DFT results

r²SCAN predicts that ordered GaP0.8As0.2 in #119 has a D_calc of 4.386 g cm⁻³, a mean nearest-neighbour distance of 2.373 Å, a lattice parameter along the a axis of 3.885 Å, a lattice constant c of 27.46 Å and an average distance from the Ga site to its 4 nearest neighbors of 2.379 Å.
r²SCAN predicts that Ga3Al2AsSb4 in #44 (+0.75% uniaxial strain along [010]) has an elastic strain energy of 0.441 meV per atom and a stress along the uniaxial loading direction (positive for tension) of 0.675 GPa.
GGA-PBEsol predicts that SrMgCu2 in R3m (remark: doubtful) has an ω_p ∥ c of 3.765 eV and a ρλ figure of merit for c-axis transport of 21.00 10⁻¹⁶ Ω m².
GGA-PBEsol predicts that Ba2SiS4 in #40 has a formation enthalpy of -1.6 eV/atom.
HSE predicts that VRu5 in #65 has an electronic density of states near the Fermi level (within about 0.2 eV) of 0.777 states/eV per atom.
HSE predicts that Ni2Ge in #189 has an electronic density of states near the Fermi level (within about 0.2 eV) of 0.214 states/eV per atom.
GGA-PBEsol predicts that CdIn2GeO6 in #148 (remark: doubtful) has an ε_∞ (isotropic average) of 5.065 and a n_avg (long-wavelength limit, mean over directions) of 2.251.
GGA-PBEsol gives SrEuCu2As2 in #164 a C13 of 39.52 GPa, a C33 of 89.56 GPa, a C44 of 42.82 GPa, a highest spin moment of any atom of 6.778 μ_B, a Voigt-Reuss-Hill Poisson ratio ν_VRH of 0.226 and a polycrystalline P-wave velocity of 4.394 km s⁻¹.